{"compound": "gaseous CF4", "system": "name: carbon tetrafluoride", "method": "binary-encounter-Bethe (BEB) theory on G0W0 levels//ωB97X-D3(BJ)", "remark": "not checked against measurements", "total electron-impact ionization cross section at 500 eV [Å²]": 3.83, "total electron-impact ionization cross section at 1000 eV [Å²]": 2.47}